Calculated properties

DFT (PBE) predicts that Ru2CaSrO6 (Fm-3m) has a net moment of 0.36 μB per atom. PBE+U gives MnLiNaO3 (Fdd2) a net moment of 0.50 μB per atom.